{"compound": "polar orthorhombic (Pca21) HfO₂ with Sc on 12.5% of the cation sites and compensating vacancies on 3.12% of the O sites", "system": "(001) epitaxial film, -2% biaxial strain, alloy modeled by one Hf₂₈Sc₄O₆₂ SQS", "method": "LDA", "remark": "not checked against measurements", "a-axis lattice constant [Å]": 5.051, "lattice constant b [Å]": 4.887, "cell length c [Å]": 5.079}
{"compound": "layered hexagonal (held flat) GaN with Mg on 25% of the cation sites and Ti on 25% of the cation sites", "system": "stress-free, one quasi-random Ga24Mg12Ti12N48 cell", "method": "r²SCAN+rVV10", "remark": "not checked against measurements", "a-axis lattice constant [Å]": 3.421, "cell length c [Å]": 4.422}
{"compound": "polar orthorhombic (Pca21) ZrO₂ with Ga on 12.5% of the cation sites and compensating vacancies on 3.12% of the O sites", "system": "(001) epitaxial film, 0% biaxial strain, alloy modeled by one Zr₂₈Ga₄O₆₂ SQS", "method": "GGA-PBEsol", "remark": "not checked against measurements; the polar phase is strongly distorted", "a-axis lattice constant [Å]": 5.249, "lattice constant b [Å]": 5.036, "cell length c [Å]": 5.069}
{"compound": "perovskite SrTiO3 with 1 Zr for Ti in 4 formula units", "system": "(110) film clamped to the lattice of SrRuO3, space group P1, pseudocubic axes a ≤ b", "method": "r²SCAN+rVV10", "remark": "not checked against measurements; for one orientation of the dopants", "a-axis lattice constant [Å]": 3.944, "lattice parameter b [Å]": 3.947, "unit-cell dimension c [Å]": 3.910, "Vf.u. [Å3]": 60.85, "mean bridging-anion bond angle between neighbouring octahedra [°]": 165.8, "maximum lattice angle deviation from 90° [°]": 1.0}
{"compound": "polar orthorhombic (Pca21) ZrO2 with Si on 6.25% of the cation sites", "system": "(111) film at -1% biaxial strain, one quasi-random Zr30Si2O64 cell", "method": "r²SCAN+rVV10", "remark": "not checked against measurements", "a-axis lattice constant [Å]": 5.276, "lattice constant b [Å]": 5.032, "cell length c [Å]": 5.045}
{"compound": "polar o-phase (Pca21) Hf₀.₅Zr₀.₅O₂ containing uncompensated O vacancies at a site concentration of 3.12%", "system": "(001) epitaxial film, +2% biaxial strain, alloy modeled by one Hf₁₆Zr₁₆O₆₂ SQS", "method": "GGA-PBEsol", "remark": "not checked against measurements", "a-axis lattice constant [Å]": 5.343, "lattice constant b [Å]": 5.136, "cell length c [Å]": 4.972}
{"compound": "polar orthorhombic (Pca21) ZrO₂ with Nd on 6.25% of the cation sites and compensating vacancies on 1.56% of the O sites", "system": "(111) epitaxial film, 0% biaxial strain, alloy modeled by one Zr₃₀Nd₂O₆₃ SQS", "method": "LDA", "remark": "not checked against measurements", "a-axis lattice constant [Å]": 5.228, "lattice constant b [Å]": 5.040, "cell length c [Å]": 5.075}
{"compound": "layered hexagonal (held flat) AlN with Sc on 16.7% of the cation sites", "system": "stress-free, one quasi-random Al40Sc8N48 cell", "method": "LDA", "a-axis lattice constant [Å]": 3.342, "cell length c [Å]": 4.168}
{"compound": "Hf-doped zinc-blende Al₀.₇₅Sc₀.₂₅N (12.5% of cation sites) with 4.17% compensating cation vacancies", "system": "fully relaxed Al₂₈Sc₁₂Hf₆N₄₈ supercell, one special quasi-random structure", "method": "r²SCAN", "remark": "not checked against measurements", "a-axis lattice constant [Å]": 4.585}
{"compound": "B3-type AlN with B at 20.8% cation-site occupancy", "system": "fully relaxed Al₃₈B₁₀N₄₈ supercell, one special quasi-random structure", "method": "r²SCAN", "remark": "not checked against measurements", "a-axis lattice constant [Å]": 4.225}
{"compound": "wurtzite Zn0.67Mg0.33O with Sn on 2.08% of the cation sites and compensating vacancies on 2.08% of the cation sites", "system": "stress-free, one quasi-random Zn30Mg16SnO48 cell", "method": "GGA-PBEsol", "remark": "not checked against measurements", "a-axis lattice constant [Å]": 3.268, "cell length c [Å]": 5.126}
{"compound": "polar orthorhombic (Pca21) HfO2 with Si on 6.25% of the cation sites", "system": "(111) film at +1% biaxial strain, one quasi-random Hf30Si2O64 cell", "method": "GGA-PBEsol", "remark": "not checked against measurements", "a-axis lattice constant [Å]": 5.298, "lattice constant b [Å]": 4.996, "cell length c [Å]": 5.019}
{"compound": "layered hexagonal (held flat) AlN with Yb on 33.3% of the cation sites", "system": "stress-free, one quasi-random Al32Yb16N48 cell", "method": "r²SCAN", "remark": "not checked against measurements", "a-axis lattice constant [Å]": 3.500, "cell length c [Å]": 4.486}
{"compound": "wurtzite Al0.67Sc0.33N with Lu on 12.5% of the cation sites", "system": "stress-free, one quasi-random Al26Sc16Lu6N48 cell", "method": "r²SCAN", "remark": "not checked against measurements", "a-axis lattice constant [Å]": 3.357, "cell length c [Å]": 4.999}
{"compound": "AlN held in the flat h-BN-type structure with 41.7% cation substitution by scandium arranged as complete [0001] columns", "system": "unstrained Al₂₈Sc₂₀N₄₈ supercell", "method": "LDA", "a-axis lattice constant [Å]": 3.427, "cell length c [Å]": 4.297}
{"compound": "intermetallic Zr₆CuBi₂", "space_group": "P-62m", "method": "r²SCAN", "cell parameter a [Å]": 7.821, "cell length c [Å]": 3.814}